compound; space group; system; functional; remark; result
hexagonal aluminum nitride; P63mc; WZ phase, relaxed shear along [1-100] on (0001), constant P = −2 GPa, τ and γ referenced to the hydrostatic state; RPBE; not checked against measurements; "ideal shear strength (first maximum of the true stress) 19.9 GPa; γ_eng at τ_peak 29.9 %"
surface reaction AlH(CH3)2Br_ads → Al(CH3)2Br_ads + H_ads on Al3Sc(111), Al/Sc termination; -; -; optB88-vdW//rev-vdW-DF2; this method puts whole depositions too far uphill; reaction energy at infinite separation of the adsorbed species -0.21 eV
Al(CH3)3F adsorbed on the Al/Rh-terminated RhAl(110) surface; -; -; rev-vdW-DF2; some starts fell apart, so it may be short-lived; "shortest H–Rh bond length between adsorbate and surface 1.95 Å; shortest F–Al bond length between adsorbate and surface 1.83 Å; longest Al–C bond in the adsorbed species 2.00 Å; intra-adsorbate C–H bond length 1.15 Å; intra-adsorbate Al–F bond length 1.87 Å"
amorphous SiO2 bearing 4.1 OH groups per square nanometer; -; "C atom (bonded to 2 H, N and C; C-N 1.50 Å, C-C 1.52 Å) of intact adsorbed Hf(NEtMe)4, coverage 0.69 × 10¹⁴ cm⁻²"; HSE06 ΔSCF on r2SCAN+rVV10 geometries; "its lab check passed, but had no case like this; one small patch, and a learned potential made the glass; the surface is metastable, as it has a lower form; at best metastable, as a reacted form is lower"; C 1s core-level binding energy (CLBE, from the surface's pre-adsorption vacuum level, aligned to one measured peak) 291.53 eV
rutile iridium oxide; -; -; r2SCAN+SOC + Boltzmann transport; the same calculation in r2SCAN missed its lab check; "ρa(295 K), phonon-limited 11.2 μΩ·cm; c-axis phonon-limited resistivity at 295 K 18.2 μΩ·cm; direction-averaged phonon-limited resistivity at 295 K 12.9 μΩ·cm"
F at an interstitial site in amorphous In-Zn oxide (In:Zn = 1:2 at. ratio); -; site of a threefold-coordinated fluoride anion at charge -1, F–Zn distances of 2.02, 2.13 and 2.48 Å, Fermi energy at the conduction band edge, with respect to ½F2; HSE06; "a learned potential made the glass; not checked against measurements; one site in one model"; energy required to form the defect in charge state -1 -2.98 eV
silicon (100) surface in the 2×1 reconstruction with one fluorine atom at each end of every dimer; -; "etch step (*Si)2SiF2 + H2O(g) → (*Si)SiF2(OH) + *SiH (H2O breaking the Si-Si back bond; once the site has reacted with 1 F2), 1.18 nm² supercell"; RPBE//r2SCAN+rVV10; r2SCAN+rVV10 missed its lab check on barriers; "activation energy from the adsorbed state 1.00 eV; transition-state energy relative to the separated reactants 1.02 eV; reverse activation energy 1.47 eV"
orthorhombic LaPd2Ga; Pnma; r2SCAN-relaxed structure, c < b < a; HSE06; -; specific Sharvin conductance, (111) plane 0.311 ×10¹⁵ S/m²
[In(H3SiO4)(H2O)5]²⁺(aq); -; "octahedral, singlet, ligand bound by 1 O, protonated at O ×3; ligand, in any protonation state: silicate"; B3LYP-D4/C-PCM with no outer waters; -; "In–O(ligand) distance 2.071 Å; shortest bond distance between indium and an aqua ligand 2.207 Å; maximum In–O(water) bond length 2.243 Å"
CH2CH(ads) → C2H2(ads) + H(ads) on NiSi(010) (Ni/Si termination, b < a < c); -; -; optB88-vdW//rev-vdW-DF2; not checked against measurements; reaction energy at infinite separation of the adsorbed species -0.07 eV
amorphous Al2O3 surface bearing 7.2 OH groups per nm²; -; 2,2,6,6-tetramethyl-3,5-heptanedione (enol) adsorbed, 2.22 nm² surface unit cell; transition-state theory on optB88-vdW//r2SCAN+rVV10; "not checked against measurements; one patch of a glass that a learned potential made; the slab has a lower form"; "molecular desorption activation energy from the local Arrhenius slope at 250 °C 1.50 eV; log10 of the rate coefficient for molecular desorption in s⁻¹ at 150 °C 1.0; log10 of the rate coefficient for molecular desorption in s⁻¹ at 250 °C 4.4; log10 of the rate coefficient for molecular desorption in s⁻¹ at 350 °C 6.7; log10 of the rate coefficient for molecular desorption in s⁻¹ at 450 °C 8.3"
initially bare bixbyite In2O3(111), after replacing 3.4 O per nm² by S; -; reaction O(surface) + H2S(g) → S(surface) + H2O(g), surface unit cell of 1.78 nm²; RPBE//r2SCAN+rVV10; not checked against measurements; "mean differential reaction energy over the range from zero to this coverage -1.01 eV; avg. reaction energy, initial coverage 1.7 nm⁻², final coverage as stated -0.91 eV"
InGaZnO4 in the amorphous state; -; "O atom (neighbours Zn at 1.88 Å (which has 4 O), Zn at 1.89 Å (3 O), In at 2.18 Å (6 O); 2.64 Å from the defect) at interstitial H (charge -1; as H on metal; nearest metals Ga at 1.6 Å, Zn at 1.8 Å, Zn at 2.9 Å, Zn at 3.2 Å and Zn at 3.3 Å)"; r2SCAN ΔSCF; "not checked against measurements; a learned potential made the glass; the structure isn't a minimum in HSE06; usually not the lowest form at this charge; without the cell's charged background, about 0.2 eV higher per unit of positive charge"; O 1s chemical shift in binding energy, referenced to the average of all O sites in the defect-free film -0.81 eV
amorphous oxide of Ga and Zn in the atomic ratio 5:1; -; "Ga atom (neighbours O at 1.83, 1.84, 1.85 and 1.86 Å; nearest metal Ga at 3.05 Å; 2.5 Å from the defect) at interstitial H (charge +1; as a hydroxyl; nearest metals Ga at 2.3 Å, Ga at 2.4 Å, Ga at 2.5 Å, Ga at 2.5 Å and Ga at 3.1 Å)"; r2SCAN; "such values missed their lab check; a learned potential made the glass"; "nuclear quadrupole coupling constant C_Q of ⁷¹Ga 20.5 MHz; asymmetry parameter η of the electric field gradient tensor 0.33"
an isolated pair of neutral Kr and Te atoms; -; lowest electronic state found, relative to the separate atoms; scalar-relativistic Hartree-Fock; not checked against measurements; "interaction energy at a separation of 2.2 Å 4.001 eV; interaction energy at a separation of 2.4 Å 2.687 eV; interaction energy at a separation of 2.6 Å 1.900 eV; interaction energy at a separation of 2.8 Å 1.108 eV; interaction energy at a separation of 3 Å 0.644 eV; interaction energy at a separation of 3.25 Å 0.324 eV"
W(110)/a-Al2O3/W(110) stack with 6.2 × 10¹⁴ cm⁻² of additional O; -; interface number 1; LAK; "one small model of the interface; the same calculation in HSE06 failed its lab check"; oxide conduction band minimum relative to the Fermi level 1.11 eV
interstitial N in the Mo(110) subsurface; -; areal nitrogen concentration 1.8 nm⁻², lowest-energy configuration with the atom in the first 2.15 Å below the surface; rev-vdW-DF2; -; "maximum host-atom displacement Δr_max 0.70 Å; elastic strain energy stored in the host lattice 1.35 eV"
gas-phase dissociative electron attachment e⁻ + IrCp(CO) → IrCp⁻ + CO; -; -; B2GP-PLYP-D3(BJ)//ωB97X-D3(BJ); "not checked against measurements; a ground state's spin is unsure"; thermochemical reaction threshold ΔE(0 K) 1.95 eV
SrF2(111) facet; -; reaction Sr* + 2 F* + C2H6(g) → Sr vacancy + SrF(C2H5)(g) + HF(g) at a top Sr atom (originally bonded to 7 F), surface unit cell of 1.29 nm²; HSE06-D3(BJ)//r2SCAN+rVV10; r2SCAN+rVV10 missed its lab check on which materials etch; overall reaction energy per atom removed 9.46 eV
self-trapped holes (a peroxide at charge +2) in amorphous In-Ga-Zn oxide (In:Ga:Zn = 2:3:1); -; on atoms within a few Å of an O site at the top of the valence band, originally bonded to Ga at 1.89 Å, Zn at 2.12 Å, In at 2.24 Å, In at 2.33 Å; DD-PBE0; "a learned potential made the glass; not checked against measurements, and a related check on crystals missed; one site in one model"; "(+2/0) level's depth below the conduction band minimum 2.48 eV; (+2/0) level relative to the valence band maximum 1.26 eV"
reaction of Ru(acac)3* with O* on Ru(10-11) to give Ru(CH3C(O)CHC(CH2)O)(acac)2* and OH*; -; acac: acetylacetonate; optB88-vdW//rev-vdW-DF2; "the same calculation in rev-vdW-DF2 missed its lab check; close to its periodic image, so may depend on the cell's size; the barrier may be too low, as DFT didn't follow the whole path"; activation barrier from reactants adsorbed at infinite separation 0.91 eV
amorphous oxide with a metal composition of In:Ga:Zn = 1:3:6; -; "11 O atoms (those within 4 Å of the defect) at an O vacancy (charge +2; the missing O was bonded to 1 Ga and 3 Zn; nearest metals Zn at 2.0 Å, Zn at 2.5 Å, Zn at 2.7 Å, Ga at 2.8 Å and Ga at 3.1 Å)"; r2SCAN; "not checked against measurements; a learned potential made the glass; includes a lasting rearrangement of the glass; without the cell's charged background, about 0.2 eV higher per unit of positive charge"; mean O 1s binding energy shift in the initial-state approximation, relative to the same atoms without the defect -0.17 eV
amorphous In-Zn oxide (In:Zn = 1:1); -; "Zn atom (bonded to 4 O; 3.38 Å from the defect) at an O vacancy holding one H (charge +1; as H on metal; the missing O was bonded to 1 In and 3 Zn; nearest metals Zn at 1.9 Å, In at 1.9 Å, Zn at 2.1 Å, Zn at 2.6 Å and Zn at 3.3 Å)"; HSE06 on r2SCAN geometries; "such values missed their lab check; a learned potential made the glass"; C_Q(⁶⁷Zn) -9.9 MHz
stack of α-In2Se3-type Ga2Se3 (fourfold side down), α-In2Se3-type Ga2Se3 (fourfold side up) and α-In2Se3-type Ga2Se3 (fourfold side up) (bottom to top) in AbBcA BaCcB CbAaC stacking; -; sites labeled bottom to top, uppercase for anions and lowercase for cations; HSE06 on r2SCAN+rVV10 geometries; not checked against measurements; "mean electrostatic potential at the atomic positions in layer 2 referenced to that in layer 1 (bottom layer counted first) 33.3 mV; mean electrostatic potential at the atomic positions in layer 3 referenced to that in layer 2 (bottom layer counted first) 1278.8 mV"